1. Ca3AlAs3 in Pnma: HSE06 calculated band gap 1.35 eV
2. Pd3Te2(010) grown on NbPd3(001): r2SCAN+rVV10 work of separation 3.33 J/m², shortest distance across 2.74 Å, contact potential 0.0652 eV